When SnGe3O8 (C2/m) (+0.5% uniaxial strain along [001]) is calculated with LDA, the direction-averaged hole mass mh (harmonic mean) is 1.318 m₀ and the strain energy per atom is 0.115 meV atom⁻¹.

When L10 PdNi is calculated with PET-OMat-S (machine-learned potential), the lowest optical phonon frequency at Γ (imaginary shown as negative) is 180.9 cm^-1.

When CrGa2O4 (Fd-3m) is calculated with r2SCAN (remark: not the ground state), the largest atomic spin magnetic moment is 3.648 μB.

We ran PBEsol on PbV3O8 (Cmmm) (remark: without LO-TO splitting) and found that its highest optical phonon frequency at Γ is 697 cm^-1.

When Tl2Te5 (I4/m) is calculated with PBE, the computed band-gap energy is 0.23 eV.

We ran r2SCAN on In3Na5O4 (Pmm2) (-1% uniaxial strain parallel to [010]) and found that its electronic density of states near the Fermi level (within about 0.4 eV) is 0.113 states/eV per atom.

When TiVMoSi6 (P2) is calculated with PET-MAD-S 1.6 (machine-learned potential), the arithmetic mean of the Voigt and Reuss shear moduli is 148.3 GPa and the E_Hill is 344.5 GPa.

We ran PBEsol on Hf3N4 (I-43d) (remark: without LO-TO splitting) and found that its highest optical phonon frequency at Γ is 797 cm^-1.

When NbMoAl10 (R-3) (-3% uniaxial strain parallel to [0001]) is calculated with PET-OMat-S (machine-learned potential), the strain energy per atom is 8.040 meV atom⁻¹ and the uniaxial stress (tension positive) is -5.625 GPa.

When MgSnZn2O4 (P-42m) (-0.8% uniaxial strain parallel to [001]) is calculated with MACE-MPA-0+D3(BJ) (machine-learned potential), the strain energy per atom is 0.107 meV atom⁻¹ and the uniaxial stress (tension positive) is -0.323 GPa.

When TiFe5Co6 (P2/m) (+0.75% shear strain between [001] and [010]) is calculated with LDA, the average nearest-neighbor distance ⟨dNN⟩ is 2.385 Å, the min. Fe–1NN distance is 2.373 Å and the d_max from Fe to its first coordination shell is 2.848 Å.

When Co3Cu (I4/mmm) (ε_biax = +1.6% in the (110) plane) is calculated with PET-OMat-S (machine-learned potential), the strain energy per atom is 5.803 meV atom⁻¹ and the avg. in-plane stress (+ = tension) is 5.187 GPa.

When B6N5P (P-62m) (under 4.5 GPa pressure) is calculated with GFN1-xTB (tight binding), the cell volume per atom is 8.7 Å³/atom.

When L12 Fe3Pt (Pm-3m) is calculated with PBEsol, the unit-cell edge length a is 3.687 Å, the ρ is 12.01 g/cm^3 and the average nearest-neighbor distance ⟨dNN⟩ is 2.607 Å. Experimentally, Fe3Pt (Pm-3m) has a = 3.727 Å (Cu3Au type (L1_2)).

When TiN (Fm-3m) (at the lattice parameters of ZrN) is calculated with PET-MAD-S 1.6 (machine-learned potential), the arithmetic mean of the Voigt and Reuss shear moduli is 78.14 GPa, the E_Hill is 181.5 GPa, the elastic stiffness coefficient c11 is 144.3 GPa, the elastic stiffness coefficient c12 is 61.92 GPa, the elastic stiffness coefficient c44 is 119.8 GPa and the VRH Poisson's ratio is 0.162. Measurements on unstrained TiN (NaCl type, Fm-3m) find a Young's modulus of 390 GPa. Measurements on unstrained TiN (cubic, Fm-3m) find a shear modulus of 192 GPa and a Poisson's ratio of 0.19.

When Ni3Sb2PCl (C2) (-2% uniaxial strain parallel to [001]) is calculated with PBEsol, the unit-cell edge length a is 10.90 Å, the unit-cell parameter b is 7.794 Å, the c is 7.534 Å, the ρ is 7.014 g/cm^3, the average nearest-neighbor distance ⟨dNN⟩ is 2.299 Å and the min. Ni–1NN distance is 2.138 Å.